r²SCAN+U gives tavorite-type basic ferric sulfate an electron effective mass m* of 19.00 mₑ.
r2SCAN meta-GGA gives SnIn2Sr8 [Immm] a total spin magnetic moment with spin-orbit coupling of 1.44 μB per formula unit.